Computed values

At the HSE level, the N(O)–N(O) complex in baddeleyite (zirconia) (charge +1, spin 1/2, on the O site with 3 Zr at a mean 2.09 Å and the O site with 3 Zr at a mean 2.09 Å, about C1 symmetry, nucleus: Zr with 6 O at 2.09 to 2.27 Å and 1 N at 2.22 Å, 3.03 Å from the atom with the most spin) shows a N_f↑ − N_f↓ in the atom's PAW sphere of 0.001 electrons.

According to HSE, S(O) in HfZrO₄ (HZO) in Pc, no. 7 (polar orthorhombic phase, Hf and Zr in alternate (001) planes, charge +3, spin 1/2, on the O site with 2 Hf and 1 Zr at a mean 2.11 Å, about C1 symmetry, nucleus: Zr with 7 O at 1.97 to 2.37 Å, 4.38 Å from the atom with the most spin) (remark: this charge is never the stable one) has a N_f↑ − N_f↓ in the atom's PAW sphere of 0.001 electrons.